{"formula": "CSi5", "sg": "C2/m, monoclinic", "xc": "LDA", "electronic DOS in a window of about ±0.4 eV centered on the Fermi energy [states/eV per atom]": 0.076}